Computed values

crystal, case, functional, new Si-Cl bond length in the product [angstrom], new O-H bond length in the product [angstrom]
α-cristobalite SiO2(101) surface with 4.9 single silanols/nm², "etch step (*O)3Si(OCH3) + HCl(g) → (*O)2SiCl(OCH3) + *OH (HCl breaking the Si-O back bond), simulation cell of 1.63 nm²", r2SCAN+rVV10, 2.07, 0.96